Computed values

## ZB GaAs, rhenium incorporated on the gallium sublattice, defect charge of 0
DFT (r2SCAN) results
remark: such values missed their lab check; one k-point can split like atoms by about 0.3 eV
As 3d core-electron binding energy shift ΔCEBE referenced to defect-free bulk (initial-state model, mean of 4 atoms at a distance of 2.4 Å from the defect centre): -0.01 eV